First-principles data

According to r²SCAN+rVV10, the reaction O-[C4H12NSi]* + Hf(MeCp)2Me(OMe) → O-Hf(MeCp)2(OMe)* + [C4H12NSi]Me (Hf(MeCp)2Me(OMe) = methoxo(methyl)bis(methylcyclopentadienyl)hafnium) at a full inhibitor layer of bis(dimethylamino)dimethylsilane (bound by SiMe2(NMe2)2 + H* → SiC4H12N* + C2H7N; 2.1 per nm²) on amorphous SiO₂ with 4.1×10¹⁴ OH/cm² (1.45 nm² surface unit cell) (remark: an unconfirmed saddle; one patch of a glass that a learned potential made; the slab has a lower form) has a Bader charge of the reacting O atom at the transition state of -1.68 e, a Bader charge of the reacting Si atom at the transition state of 3.01 e, a Bader charge of the reacting Hf atom at the transition state of 2.28 e and a Bader charge of the reacting C atom at the transition state of -0.67 e.